We ran r²SCAN on the strontium cobalt oxide Sr<sub>2</sub>CoO<sub>4</sub> (Ama2, orthorhombic) and found that its atomic volume is 15.5 Å³ per atom. When intermetallic TaRe<sub>3</sub>Al<sub>4</sub> (P4mm, tetragonal) is calculated with r²SCAN, the atomic volume is 14.8 Å³ per atom.